Calculated properties

Compound & Symmetry & System & Method & Remark & Result \\
\hline
Sn$_{4}$Ni$_{3}$Pt & No. 160 & - & DFT-r2SCAN & doubtful: it includes the strain energy of another functional's geometry & heat of formation -0.14 eV/atom \\
MoTiSe$_{4}$ & No. 187 & uniaxial [0001] strain of +1.5% & optB86b-vdW & - & near-Fermi-level density of states (DOS, window half-width ≈ 0.2 eV) 0.222 states/eV per atom \\